First-principles data

At the ωB97M-V//ωB97X-D3(BJ) level, gaseous AlBr2(thf) (name: dibromo(tetrahydrofuran)aluminium) (remark: not checked against measurements) shows an AIE of 5.50 eV.
At the scalar-relativistic LDA level, an isolated pair of neutral Ca and Sr atoms (lowest electronic state found, classical scattering by the repulsive part of the potential, by centre-of-mass energy) (remark: not checked against measurements) shows a σ_m at 100 eV of 4.37 Å², a σ_m at 300 eV of 2.54 Å², a σ_m at 1000 eV of 1.25 Å² and a σ_m at 3000 eV of 0.602 Å².